First-principles data

Compound & Space group & Case & Method & Remark & Result \\
\hline
hydroxylated monoclinic HfO2(-111), with 2.3 terminal OH and 2.3 bridging OH per nm² & - & C atom (in C5MoO5; bonded to O and Mo; C-O 1.14 Å, C-Mo 2.08 Å; one of 4 alike) of the adsorbed product of the step Mo(CO)6 → Mo(CO)5* + CO, coverage 0.76 per nm² & PBEsol ΔSCF on r2SCAN+rVV10 geometries & not checked against measurements; the product may have lower forms & core-level C 1s binding-energy shift (relative to C bonded to O and Mo in gaseous hexacarbonylmolybdenum) -1.28 eV \\
neutral Ca atom interacting with a neutral Mn atom in vacuum & - & lowest electronic state found, relative to the separate atoms & scalar-relativistic r2SCAN & not checked against measurements & interaction energy (1.8 Å apart) 1.924 eV; interaction energy (2 Å apart) 1.016 eV; interaction energy (2.2 Å apart) 0.575 eV; interaction energy (2.4 Å apart) 0.261 eV; interaction energy (2.6 Å apart) -0.108 eV; interaction energy (2.8 Å apart) -0.263 eV \\
the aqueous cleavage of the Si-Si bond of SiH3-SiH3 (a cluster model of silicon) by HF with H3O⁺ & - & 3 further explicit waters, etchant at 1 mol/L, its parts already together, direct path with no adduct & DLPNO-CCSD(T)/CBS//B3LYP-D4 plus ωB97M-V/SMD solvation & this method missed its lab check & Gibbs energy of the reactant complex relative to the separated reactants (25 °C) 32.4 kJ/mol; Gibbs energy of the transition state relative to the separated reactants (Si-F forms, Si-Si breaks and 3 H transfers, 25 °C) 145.3 kJ/mol; Gibbs energy of the product complex relative to the separated reactants (25 °C) -54.7 kJ/mol \\
WHO2Cl(ads) → WO2Cl(ads) + H(ads) on the W(110) surface & - & - & harmonic transition-state theory on r2SCAN+rVV10//rev-vdW-DF2 & the same calculation in rev-vdW-DF2 missed its lab check on barriers & log10 of the forward rate constant in s⁻¹ (200 °C) 13.0; log10 of the forward rate constant in s⁻¹ (300 °C) 13.1; log10 of the forward rate constant in s⁻¹ (400 °C) 13.1; log10 of the backward rate constant in s⁻¹ (300 °C, per site at unit coverages) 7.0 \\
gas-phase ion-pair formation e⁻ + AlCl2(dmae) → AlCl(dmae)⁺ + Cl⁻ + e⁻ & - & dmae: 2-dimethylaminoethoxo & r2SCAN-D4//ωB97X-D3(BJ) & not checked against measurements & thermochemical threshold energy at 0 K 7.44 eV \\
gaseous SnBrI3 & - & name: bromotriiodotin & CCSD(T)//ωB97X-D3(BJ) & not checked against measurements; probably a little low, as the bonds to iodine come out too short & vertical electron affinity 1.68 eV; anion vertical detachment energy 3.02 eV \\
CH3NCH adsorbed on the Si-terminated TiSi(210) surface (b < c < a) & - & - & rev-vdW-DF2 & - & net Bader charge on the adsorbate -1.31 e; work function change on adsorption (one adsorbate per 0.97 nm²) -0.45 eV; highest harmonic wavenumber of the adsorbate 2992 cm-1 \\
detachment of (CH3)3CNH from the Mo center of Mo((CH3)3CNH)(NH)* yielding Mo(NH)* and (CH3)3CNH* on the Mo/N termination of β-Mo2N(001) & - & - & harmonic transition-state theory on rev-vdW-DF2 & this method missed its lab check on barriers; the program warned about an electronic state; no saddle was found on the path & log10 of the backward rate constant in s⁻¹ (300 °C, per site at unit coverages) 12.6 \\
amorphous SiO2 with 4.1 OH per nm² & - & reaction O-H* + SiH(NMe2)3 → O-Si(NMe2)3* + H2 (first ligand exchange), 1.45 nm² cell & r2SCAN+rVV10 & one patch of a glass that a learned potential made; charges from the smooth valence density & Bader charge of the reacting O atom at the transition state -1.51 e; Bader charge of the reacting Si atom at the transition state 3.00 e \\
a-Ga-Zn-O (cation ratio Ga:Zn = 1:2) & - & Zn atom (neighbours O at 1.92, 1.97, 2.03 and 2.03 Å; nearest metal Zn at 2.85 Å; 5.23 Å from the defect) at an O vacancy (charge +1; the missing O was bonded to 1 Ga and 3 Zn; nearest metals Ga at 2.0 Å, Zn at 2.2 Å, Zn at 2.3 Å, Zn at 2.7 Å and Zn at 3.3 Å) & LAK on r2SCAN geometries & not checked against measurements; a learned potential made the glass; the isotropic part lacks core polarization; this form is never the stable one in HSE06 & isotropic ⁶⁷Zn hyperfine coupling 7.5 MHz; principal ⁶⁷Zn hyperfine value (smallest in size) 7.2 MHz; principal ⁶⁷Zn hyperfine value (middle in size) 7.3 MHz; principal ⁶⁷Zn hyperfine value (largest in size) 8.0 MHz \\
amorphous In-Ga oxide (In:Ga = 2:1) & - & O atom (bonded to 2 In and 1 Ga; to 3 In and 1 Ga without the defect; 1.77 Å from the defect) at an O vacancy (charge +2; the missing O was bonded to 3 In and 1 Ga; nearest metals In at 2.1 Å, Ga at 2.1 Å, In at 2.4 Å, In at 2.7 Å and Ga at 3.1 Å) & HSE06 on r2SCAN geometries & such values missed their lab check; a learned potential made the glass & quadrupole coupling C_Q of ¹⁷O 5.21 MHz \\
GaN (wurtzite), Gd content 33.3% of cation sites & - & stress-free, one quasi-random Ga32Gd16N48 cell, uniform polarization reversal through the layered hexagonal structure & LDA & the same calculation in r2SCAN+rVV10 missed its lab check; real films switch at far lower fields & intrinsic coercive field from the path's steepest slope (forward) 23.9 MV/cm; intrinsic coercive field from the path's steepest slope (backward) 25.2 MV/cm \\
4H-SiC & No. 186 & v_{Si} center, on the quasi-cubic site of Si, net spin 2 μB at charge -2 and 1 μB at charge -3 & DD-r2SCAN & - & transition level above valence band (-2/-3) 2.87 eV; transition level below conduction band (-2/-3) 0.63 eV \\
unsupported (0001) slab of corundum-type α-Ga2O3 (space group R-3c) containing 6 cation layers & - & indexed on a 5.0 × 5.0 × 13.4 Å cell, bare & one-shot HSE06 on r2SCAN+rVV10 orbitals and geometries & not checked against measurements; the k-mesh can miss a band edge & electron affinity (from the bulk band edge, mean of both faces) 3.42 eV \\
the aqueous reaction CH3C(O)OOH + SiH(OH)(SiH3)2 → CH3COOH + SiH(OH)(SiH3)(OSiH3) & - & undissociated molecules at 1 mol/L in pure water, no explicit solvent & ωB97M-V/C-PCM//B3LYP-D4 & checked against only a few measurements & Gibbs energy of reaction at 25 °C -530.8 kJ/mol \\
GaN (wurtzite), Y content 33.3% of cation sites & - & (0001) film at +2% biaxial strain, one quasi-random Ga32Y16N48 cell & HSE06 on r2SCAN+rVV10 geometries & this method missed its lab check & calculated band gap (counting any defect levels) 2.8 eV \\
wurtzite AlN co-doped with Li (4.17% of cation sites) and Ti (8.33% of cation sites) & - & stress-free, one quasi-random Al42Ti4Li2N48 cell, single domain & r2SCAN & the same calculation in r2SCAN+rVV10 missed its lab check & piezoelectric constant d33 6.6 pm/V; piezoelectric constant d31 -2.6 pm/V; piezoelectric constant d15 -2.2 pm/V; piezoelectric constant d33,f of a clamped film (along c) 4.87 pm/V \\
short-circuited CoAl(001)/Al0.67Sc0.33N(0001)/CoAl(001) capacitor with a wurtzite film and Al-terminated electrodes & - & 8 cation planes thick, ordered alloy with zigzag chains of the rarer cation, CsCl-type CoAl strained to fit the film, abrupt single-domain model & RPBE on r2SCAN+rVV10 geometries & not checked against measurements; sensitive to spin & out-of-plane electric field in the film (negative if it opposes the polarization) 4.7 MV/cm \\
amorphous InGaZnO4 with 6.9 OH per nm² & - & C atom (bonded to H, N and C; one of 2 alike) of intact adsorbed pyridine, coverage 0.86 per nm² & r2SCAN+rVV10 & one small patch, and a learned potential made the glass; the surface is metastable, as it has a lower form; a bond of the surface opens & bond length C-H 1.09 Å; bond length C-N 1.34 Å; bond length C-C 1.38 Å; height above the adsorbate-free surface's top heavy atom 1.1 Å \\
diamond cubic Si & - & Mn_{i} center, charge +1, spin 2, about C3v symmetry, nucleus: Si with 4 Si at 2.35 to 2.36 Å, 4.75 Å from the atom with the most spin & DD-PBE0 on HSE06 geometries & - & net spin on the atom (in its Voronoi cell) 0.006 electrons \\
SiFI2* dissociation to SiFI* + I* on the CoSi(100) surface exposing both Co and Si & - & - & harmonic transition-state theory on rev-vdW-DF2 & this method missed its lab check on barriers & log10 of the forward rate constant in s⁻¹ (200 °C) 10.2; log10 of the forward rate constant in s⁻¹ (300 °C) 10.6; log10 of the forward rate constant in s⁻¹ (400 °C) 10.9; log10 of the backward rate constant in s⁻¹ (300 °C, per site at unit coverages) 10.9 \\
the gas-phase dissociative electron attachment e⁻ + SnMe2Et → SnMe2 + C2H5⁻ & - & - & r2SCAN-D4//ωB97X-D3(BJ) & not checked against measurements & thermochemical threshold energy at 0 K 1.84 eV \\
a-In-Ga-O (cation ratio In:Ga = 3:1) & - & In atom (bonded to 5 O; to 6 O without the defect; 2.55 Å from the defect) at an O vacancy holding one H (charge -1; as H on metal; the missing O was bonded to 3 In and 1 Ga; nearest metals In at 2.0 Å, Ga at 2.1 Å, In at 2.5 Å, In at 3.3 Å and In at 3.6 Å) & r2SCAN & such values missed their lab check, which had only other elements; a learned potential made the glass; it may ionize in a larger cell; metals trap two of the electrons, and in HSE06 such forms are almost never as stable as charge +1; includes a lasting rearrangement of the glass & quadrupole coupling C_Q of ¹¹⁵In 206 MHz; field-gradient asymmetry η 0.73 \\
SiO2 on a 4H-SiC(11-20) substrate & - & model's 2 C atoms bonded to three Si and one H in the 4H-SiC in a stack & PBEsol on HSE06 geometries & atoms' shifts narrowly missed their lab check; one small model of the interface & mean initial-state C 1s binding-energy shift (relative to the mean line inside the 4H-SiC) -0.32 eV; lowest initial-state C 1s binding-energy shift (relative to the mean line inside the 4H-SiC) -0.53 eV; highest initial-state C 1s binding-energy shift (relative to the mean line inside the 4H-SiC) -0.11 eV \\